First-principles data

Calculations on the (10-1) surface of Tm<sub>5</sub>S<sub>7</sub> (space group C2/m) with r2SCAN+rVV10 yield a surface energy per unit area of 0.7 J/m². Calculations on the (010) surface of Sr<sub>2</sub>MgTeO<sub>6</sub> (space group C2/m) with r2SCAN yield a surface energy per unit area of 1.4 J/m². Calculations on the (10-1) surface of Sc2Zr3N6 (space group C2/m) with r2SCAN yield a surface energy per unit area of 1.3 J/m². With r2SCAN, we obtain for the (001) surface of ZrSnTe<sub>3</sub> (space group P2<sub>1</sub>/m) a surface energy per unit area of 0.0 J/m². With r2SCAN, we obtain for the (001) surface of Cu6Zn6Ge (space group I4/mmm) a surface energy per unit area of 0.9 J/m². Calculations on the (101) surface of K<sub>3</sub>Cu<sub>5</sub>Se<sub>5</sub> (space group C222<sub>1</sub>) with r2SCAN+rVV10 yield a surface energy per unit area of 0.3 J/m². Calculations on the (10-11) surface of BaSnTeO<sub>6</sub> (space group P312) with r2SCAN (remark: may be polar) yield a surface energy per unit area of 0.9 J/m². With r2SCAN, we obtain for the (110) surface of HgGaAlGeAs4 (space group I-4) a surface energy per unit area of 0.6 J/m². With r2SCAN, we obtain for the (100) surface of Nb12GaGe3 (space group Fm-3) a surface energy per unit area of 2.1 J/m². With r2SCAN+rVV10, we obtain for the (112) surface of Cs4Te2Se3S (space group P1) a surface energy per unit area of 0.3 J/m². Calculations on the (31-1) surface of Zr<sub>6</sub>Ti<sub>2</sub>Re (space group C2/m) with r2SCAN yield a surface energy per unit area of 1.9 J/m². Calculations on the (111) surface of WTcSiP (space group Pmm2) with r2SCAN yield a surface energy per unit area of 2.2 J/m². With r2SCAN, we obtain for the (01-15) surface of CaAgI<sub>3</sub> (space group R-3) a surface energy per unit area of 0.1 J/m². With r2SCAN, we obtain for the (001) surface of LiPd3H4 (space group I4/mmm) a surface energy per unit area of 0.9 J/m². Calculations on the (10-11) surface of Ag2MgTe2 (space group R-3m) with r2SCAN+rVV10 yield a surface energy per unit area of 0.5 J/m². With r2SCAN, we obtain for the (30-31) surface of LaPt<sub>4</sub>Cu (space group P-6m2) a surface energy per unit area of 1.6 J/m².